Crystal	Case	Method	Remark	Nearest-neighbour Ni–O distance, charge state +2 [Å]	Ni dopant offset from the lattice site at q = +2 [Å]
tausonite (SrTiO3)	Ni dopant on a Ti site	r2SCAN	this charge state isn't settled	1.82	0.19